formula & case & functional & remark & fragmentation energy at 0 K [eV] \\
\hline
the gas-phase dissociation WF3⁺ → WF2⁺ + F & - & ωB97M-V//ωB97X-D3(BJ) & not checked against measurements; includes a large, rough spin-orbit shift; a ground state's spin is unsure; spin-contaminated & 5.49 \\
gas-phase dissociation YMeCl2⁻ → YMeCl + Cl⁻ & - & ωB97M-V//ωB97X-D3(BJ) & not checked against measurements & 2.95 \\
gas-phase dissociation GeF4(OH2)⁺ (in loosely held pieces) → GeF4 + H2O⁺ & - & ωB97M-V//ωB97X-D3(BJ) & not checked against measurements; DFT may falsely share the charge between the ion's pieces & 0.89 \\
breakup of the free negative ion MoI$_5$⁻ into MoI$_4$⁻ and I fragments & - & ωB97M-V//ωB97X-D3(BJ) & not checked against measurements; unsure, as CCSD(T) disagrees & 1.52 \\
the gas-phase dissociation RuO2(OH)⁺ → RuO(OH)⁺ + O & - & ωB97M-V//ωB97X-D3(BJ) & not checked against measurements; unsure, as CCSD(T) disagrees & 2.61 \\
gas-phase dissociation SnMe2(vinyl)⁺ → SnMe2 + C2H3⁺ & - & ωB97M-V//ωB97X-D3(BJ) & not checked against measurements & 4.21 \\
the gas-phase dissociation GaPhCl2⁺ → GaCl2⁺ + Ph & - & ωB97M-V//ωB97X-D3(BJ) & not checked against measurements & 2.51 \\
breakup of the free negative ion AsOI⁻ into AsO⁻ and I fragments & - & ωB97M-V//ωB97X-D3(BJ) & not checked against measurements & 2.77 \\
the gas-phase dissociation GaH(NH2)2⁺ → Ga(NH2)2 + H⁺ & - & ωB97M-V//ωB97X-D3(BJ) & not checked against measurements & 8.09 \\
gas-phase dissociation TaCl4(O2CH)⁺ → TaCl4 + O2CH⁺ (rearranged) & - & ωB97M-V//ωB97X-D3(BJ) & not checked against measurements & 1.41 \\
gas-phase dissociation InCl(OMe)⁺ → In(OMe) + Cl⁺ & - & ωB97M-V//ωB97X-D3(BJ) & not checked against measurements & 7.23 \\
gas-phase dissociation Ru(chd)(CO)⁻ → Ru(chd)⁻ + CO & chd: 1,3-cyclohexadiene & ωB97M-V//ωB97X-D3(BJ) & not checked against measurements & 2.55 \\
gas-phase dissociation SF3Cl⁺ (in loosely held pieces) → SF3 + Cl⁺ & - & ωB97M-V//ωB97X-D3(BJ) & not checked against measurements & 5.02 \\
the gas-phase dissociation Ge(OMe)2⁻ → Ge(OMe) + OCH3⁻ & - & ωB97M-V//ωB97X-D3(BJ) & not checked against measurements & 2.65 \\
fragmentation of gaseous SnCl$_3$(OH)⁺ to SnCl$_2$(OH)⁺ and a neutral Cl atom & - & ωB97M-V//ωB97X-D3(BJ) & not checked against measurements & 1.01 \\
gas-phase dissociation GaMe2(iBu)⁺ → GaMe2 + iBu⁺ (rearranged) & - & ωB97M-V//ωB97X-D3(BJ) & not checked against measurements & 1.43 \\
fragmentation of gaseous MoO$_2$Cl$_2$(AsH$_3$)⁺ to MoOCl$_2$(AsH$_3$)⁺ and a neutral O atom & - & ωB97M-V//ωB97X-D3(BJ) & not checked against measurements & 3.78 \\
Mn(CO)5 + Br⁺ dissociation channel of isolated MnBr(CO)5⁺ & - & ωB97M-V//ωB97X-D3(BJ) & not checked against measurements; the double hybrid and the other functionals disagree; a ground state's spin is unsure & 6.33 \\
the gas-phase dissociation MoMeCl3⁺ → MoCl3 + CH3⁺ & - & ωB97M-V//ωB97X-D3(BJ) & not checked against measurements & 3.42 \\
the gas-phase dissociation Si(iPr)Cl2⁻ → SiCl2 + iPr⁻ & - & ωB97M-V//ωB97X-D3(BJ) & not checked against measurements & 4.24 \\
the gas-phase dissociation GeH3I⁻ → GeH2I⁻ + H & - & ωB97M-V//ωB97X-D3(BJ) & not checked against measurements & 1.55 \\
breakup of the free negative ion IrBr(CO)⁻ into Ir(CO)⁻ and Br fragments & - & ωB97M-V//ωB97X-D3(BJ) & not checked against measurements; unsure, as CCSD(T) disagrees & 5.19 \\
reaction CH$_2$SH⁺(g) → CH$_2$⁺(g) + SH(g) & parent molecule: sulfanylmethyl radical & ωB97M-V//ωB97X-D3(BJ) & not checked against measurements & 6.63 \\
the gas-phase dissociation AlH(OSiH3)⁻ → AlH⁻ + SiH3O & - & ωB97M-V//ωB97X-D3(BJ) & not checked against measurements & 5.48 \\
dissociation of gaseous Mo(PF$_3$)$_5$⁻ into Mo(PF$_3$)$_4$ and PF$_3$⁻ & - & ωB97M-V//ωB97X-D3(BJ) & not checked against measurements & 4.62 \\
gas-phase dissociation HfCl4(NCMe)⁺ → HfCl4 + MeCN⁺ & NCMe: acetonitrile & ωB97M-V//ωB97X-D3(BJ) & not checked against measurements & 2.95 \\
gas-phase dissociation HfF2(NMe2)⁺ → HfF(NMe2)⁺ + F & - & ωB97M-V//ωB97X-D3(BJ) & not checked against measurements & 6.47 \\
the gas-phase dissociation GeBr2I⁻ → GeBr2⁻ + I & - & ωB97M-V//ωB97X-D3(BJ) & not checked against measurements & 2.99 \\
gas-phase dissociation MoEtCl⁻ (rearranged) → MoCl⁻ + C2H5 & - & ωB97M-V//ωB97X-D3(BJ) & not checked against measurements; a ground state's spin is unsure & 2.40 \\
breakup of the free negative ion SiHFClBr⁻ into SiHFCl⁻ and Br fragments & - & ωB97M-V//ωB97X-D3(BJ) & not checked against measurements & 2.40 \\
the gas-phase dissociation SBr⁺ → S⁺ + Br & - & ωB97M-V//ωB97X-D3(BJ) & not checked against measurements & 3.50 \\
dissociation of gaseous B(SiH$_3$)$_2$⁻ into B(SiH$_3$) and SiH$_3$⁻ & - & ωB97M-V//ωB97X-D3(BJ) & not checked against measurements; a structure keeps a stray imaginary mode & 3.48 \\